DFT results

DFT-r2SCAN gives Sc6Co5Al in Immm an aluminum electric field gradient (Vzz) of 0.39 ×10²¹ V/m², a ηQ(Al) of 0.43, an Al quadrupolar coupling magnitude of 1.38 MHz and a highest nuclear quadrupole resonance frequency of aluminum of 0.399 MHz.